DFT results

MoVSSe3 (space group P3m1)
functional: PBE+D3(BJ)
magnetic moment per atom: 0.13 μ_B/atom